formula & symmetry & system & experimental value & method & remark & result \\
\hline
CsCl-type CoSi & Pm-3m & substitutional vanadium on the cobalt site, 1 out of 16 & - & DFT-r2SCAN & - & substitutional energy -0.01 eV \\
LiGeBiTe3 & P3m1 & - & - & DFT-r2SCAN & - & hole effective mass (harmonic mean over directions) 0.368 m0 \\
V4Ru4Ni5 & I4/m & - & - & DFT-PBEsol & - & mean density of states in a window of roughly ±0.4 eV centred on EF 0.985 states/eV per atom \\
Fe4Ni5 & Immm & (010) surface, 17.6 Å film & - & DFT-PBEsol & doubtful: a label or description may not fit the structure that was computed & geometric slab thickness excluding atomic radii 16.39 Å \\
CoNiAuAgSn4 & Cm & - & - & MACE-MPA-0 (machine-learned potential) & - & speed of sound (shear waves, polycrystal) 1.922 km/s; ΘD (elastic) 235.2 K \\
KCd2F5 & Immm & neutral cadmium vacancy defect (Vac_Cd), periodic cell with 32 atoms & - & DFT-PBEsol & - & calculated widest gap in the density of states around EF 3.407 eV; calculated occupied-unoccupied gap 0.000 eV \\
MgScRhZn & F-43m & substitutional palladium on the rhodium site (Pd_Rh), 1 out of 8 & - & DFT-PBEsol & - & substitutional energy -0.34 eV \\
BaCuS2 & P4/mmm & - & - & DFT-r2SCAN & - & V/N 24.2 Å³ per atom \\
MnFeAl2 & Cmcm & neutral Al-on-Fe antisite, 32-atom cell, from the pure elements & - & DFT-r2SCAN & doubtful & defect formation energy 0.07 eV \\
ordered Cd0.25Hg0.75Se & I-42m & - & - & B3LYP & doubtful & calculated occupied-unoccupied gap 0.191 eV; calculated widest gap in the density of states around EF 0.799 eV \\
Ca3Au2Zn9 & C2/m & neutral gold antisite on the calcium site (Au_Ca) (next to 2 Au and 14 Zn), periodic cell with 28 atoms & - & r²SCAN+SOC & - & mean density of states in a window of roughly ±0.4 eV centred on EF 0.352 states/eV per atom \\
Mn2Co4Ga2C & - & (101) film, about 8 Å thick (on the ordered crystal's own axes), with Ni for the outermost Co & - & DFT-r2SCAN & - & net magnetic moment μ 1.03 Bohr magnetons per atom \\
2H-YCuO2 & - & substitutional mercury on the copper site (Hg_Cu), 1 out of 8 & - & DFT-PBEsol & - & substitutional energy 1.82 eV \\
BaNi2SnSb & P4/nmm & neutral barium vacancy defect (Vac_Ba), relative to the pure elements, supercell of 30 atoms & - & GAM & doubtful: it includes the strain energy of another functional's geometry & defect formation energy 2.10 eV \\
beta-cristobalite SiO2 & I-42d & - & SiO2 (phase not stated): band gap 9.0 eV (300 K) & DFT-HSE06 & - & calculated band gap Eg 7.59 eV \\
Ag14InSn & P4/mmm & neutral silver vacancy defect (Vac_Ag) (site 5 of 5), periodic cell with 32 atoms & - & DFT-r2SCAN & - & mean density of states in a window of roughly ±0.4 eV centred on EF 0.283 states/eV per atom \\
Ge3Si2C & P3m1 & (11-20) surface, 3.7 Å film & - & DFT-HSE06 & - & calculated band gap Eg 1.09 eV \\
ordered Ta2W0.5Mo0.5 & P4/mmm & (110) surface plane, film thickness 9.1 Å & - & DFT-PBEsol & - & vacuum work function 4.75 eV \\
Nb4W2C5 & C2 & - & - & r²SCAN+rVV10+SOC & - & mean density of states in a window of roughly ±0.4 eV centred on EF 0.381 states/eV per atom \\
Fe5Ni3Ir3Ga & C2 & - & - & DFT-r2SCAN & doubtful & V/N 12.7 Å³ per atom \\
Ta6W5Ru & Immm & neutral tungsten vacancy defect (Vac_W) (site 1 of 3), relative to the pure elements, supercell of 24 atoms & - & r²SCAN+SOC & doubtful: it includes the strain energy of another functional's geometry & defect formation energy 3.00 eV \\
VMo2S4 & P-1 & substitutional titanium on the vanadium site (Ti_V), 1 out of 4 & - & DFT-PBEsol & doubtful: the cells may differ in a second way, such as a distortion that only some of them made, so their differences needn't come from the stated change & mean density of states in a window of roughly ±0.4 eV centred on EF 0.535 states/eV per atom \\
Na2MgZrSe4 & P2/m & neutral sodium antisite on the zirconium site (Na_Zr), relative to the pure elements, supercell of 32 atoms & - & vdW-DF-C09 & doubtful: it includes the strain energy of another functional's geometry & defect formation energy 4.46 eV \\
CsKNa2Te2 & P-3m1 & (10-10) surface plane, film thickness 13.9 Å & - & DFT-PBEsol & - & surface energy 0.49 J m-2 \\